DFT results

Q: What does r2SCAN+rVV10 give for a neutral Sc monovacancy (14-fold site) in Sc₃CoAg₂ (space group #65) (36-atom cell)?
A: The average DOS within approximately ±0.4 eV of the Fermi level is 0.694 states/eV per atom.

Q: What does DFT (r2SCAN) give for Ag₂CuGa₂ (space group #107)?
A: The average DOS within approximately ±0.4 eV of the Fermi level is 0.303 states/eV per atom.

Q: What does hybrid DFT (HSE06) give for Zr₈Al₂C₃N₃ (space group #164)?
A: The average DOS within approximately ±0.4 eV of the Fermi level is 0.227 states/eV per atom.

Task: estimate the HSE03 result for Mg₃Pd₂AuGa₃ (space group #189) (remark: doubtful).
Answer: average DOS within approximately ±0.4 eV of the Fermi level 0.264 states/eV per atom

Q: What does hybrid DFT (HSE06) give for Ta₃IrRh₂ (space group #123)?
A: The average DOS within approximately ±0.4 eV of the Fermi level is 0.630 states/eV per atom.

Q: What does hybrid DFT (HSE06) give for a neutral Cu monovacancy (next to 3 Ag and 9 Cu) in Ag₅Cu₄ (space group #164) (36-atom cell)?
A: The average DOS within approximately ±0.4 eV of the Fermi level is 0.235 states/eV per atom.

Task: estimate the hybrid DFT (HSE06) result for Zn substituting for Al in V₂Ir₃Al (space group #123) (1 in 4).
Answer: average DOS within approximately ±0.4 eV of the Fermi level 0.593 states/eV per atom

Task: estimate the DFT-PBEsol result for neutral Ni on the Cu site (next to 12 Cu) in NiCu₃ (space group #123) (32-atom cell).
Answer: average DOS within approximately ±0.4 eV of the Fermi level 0.826 states/eV per atom

Task: estimate the DFT-PBEsol result for Co substituting for Ru in B2 RuAl (space group Pm-3m) (1 in 16).
Answer: average DOS within approximately ±0.4 eV of the Fermi level 0.762 states/eV per atom

Q: What does DFT (r2SCAN) give for Zn substituting for Co (site 1 of 6) in Co₆Ni₇Cu (space group #156) (4.17% Zn)?
A: The average DOS within approximately ±0.4 eV of the Fermi level is 0.888 states/eV per atom, the spin polarization near the Fermi level is -67.97 %, the net magnetic moment of the simulation cell (spin only) is 60.59 μB and the highest spin magnetic moment among all atomic sites is 1.989 μB.

Q: What does LAK give for Ni₆AuAg₃InSn (space group #156)?
A: The average DOS within approximately ±0.4 eV of the Fermi level is 0.915 states/eV per atom.

Q: What does DFT-PBEsol give for L12 TiIr3 (space group Pm-3m)?
A: The average DOS within approximately ±0.4 eV of the Fermi level is 0.723 states/eV per atom.

Task: estimate the DFT-PBEsol result for Fe2Co7Al3 (space group Immm) (remark: doubtful).
Answer: average DOS within approximately ±0.4 eV of the Fermi level 0.663 states/eV per atom

Task: estimate the r2SCAN+D3(BJ) result for a neutral Ca-on-Al antisite in Ca5Mg4Al (space group P4/mmm) (40-atom cell).
Answer: average DOS within approximately ±0.4 eV of the Fermi level 0.710 states/eV per atom

Q: What does DFT (r2SCAN) give for Ti substituting for Cr in CrGaAl₂ (space group #139) (1 in 8)?
A: The average DOS within approximately ±0.4 eV of the Fermi level is 0.302 states/eV per atom, the spin polarization near the Fermi level is -11.98 % and the highest spin magnetic moment among all atomic sites is 2.792 μB.

Q: What does DFT-PBEsol give for Rh₅Al (space group #65)?
A: The average DOS within approximately ±0.4 eV of the Fermi level is 1.127 states/eV per atom.

Task: estimate the DFT-PBEsol result for a neutral Te monovacancy (site 1 of 3) in a sheet of Mo₂SeTe₃ (36-atom cell).
Answer: average DOS within approximately ±0.4 eV of the Fermi level 0.353 states/eV per atom

Task: estimate the r2SCAN+rVV10 result for Se substituting for B in YNi₃AuB (space group #162) (1 in 6).
Answer: average DOS within approximately ±0.4 eV of the Fermi level 0.476 states/eV per atom

Q: What does hybrid DFT (HSE06) give for MnCo₄In (space group #216)?
A: The average DOS within approximately ±0.4 eV of the Fermi level is 0.287 states/eV per atom, the spin polarization near the Fermi level is -18.82 % and the highest spin magnetic moment among all atomic sites is 4.116 μB.

Q: What does HISS give for Hf substituting for Zr in ZrNiGe₂ (space group #129) (1 in 8)?
A: The average DOS within approximately ±0.4 eV of the Fermi level is 0.394 states/eV per atom.

Task: estimate the DFT (r2SCAN) result for ScNbSi (space group #129) (remark: doubtful: the average over energy may be far from the value at the Fermi level itself, and can even change the other way).
Answer: average DOS within approximately ±0.4 eV of the Fermi level 0.739 states/eV per atom

Q: What does DFT-PBEsol give for Ni substituting for Cu in Rh₂CuSi (space group #225) (1 in 8)?
A: The average DOS within approximately ±0.4 eV of the Fermi level is 0.554 states/eV per atom, the spin polarization near the Fermi level is -5.94 %, the net magnetic moment of the simulation cell (spin only) is 0.711 μB and the highest spin magnetic moment among all atomic sites is 0.365 μB.

Q: What does r2SCAN+rVV10 give for Ni substituting for Au in BaMg2Au2 (space group I4/mmm) (1 in 10)?
A: The average DOS within approximately ±0.4 eV of the Fermi level is 0.494 states/eV per atom.

Task: estimate the DFT-PBEsol result for a neutral Sb monovacancy (site 2 of 3) in Ba₂Sn₂Sb₃ (space group #2) (28-atom cell).
Answer: average DOS within approximately ±0.4 eV of the Fermi level 0.359 states/eV per atom

Task: estimate the mBEEF result for Zr substituting for Hf in MgHfBi (space group #139) (1 in 10).
Answer: average DOS within approximately ±0.4 eV of the Fermi level 0.431 states/eV per atom

Q: What does mBEEF give for Hf₅Ga (space group #65)?
A: The average DOS within approximately ±0.4 eV of the Fermi level is 0.994 states/eV per atom.

Task: estimate the DFT-PBEsol result for Si substituting for As (9-fold site) in YRu₆As₄ (space group #187) (1 in 12).
Answer: average DOS within approximately ±0.4 eV of the Fermi level 0.603 states/eV per atom

Task: estimate the DFT-PBEsol result for SrPdCuAsSb (space group #67).
Answer: average DOS within approximately ±0.4 eV of the Fermi level 0.434 states/eV per atom

Task: estimate the DFT-PBEsol result for As substituting for N in SrNiSiN (space group #129) (1 in 8).
Answer: average DOS within approximately ±0.4 eV of the Fermi level 0.377 states/eV per atom

Task: estimate the sX-LDA result for Zn substituting for Al (12-fold site) in ZrRhAl₅ (space group #123) (10% Zn).
Answer: average DOS within approximately ±0.4 eV of the Fermi level 0.225 states/eV per atom

Q: What does optB88-vdW give for a neutral Ag monovacancy (next to 2 Ag, 5 Al and 5 Zn) in Ag₃Zn₄Al₄ (space group #2) (33-atom cell)?
A: The average DOS within approximately ±0.4 eV of the Fermi level is 0.316 states/eV per atom.

Task: estimate the PBEsol+D3(BJ) result for neutral C in an interstitial position in Ag₅Al₇ (space group #6) (24-atom cell).
Answer: average DOS within approximately ±0.4 eV of the Fermi level 0.301 states/eV per atom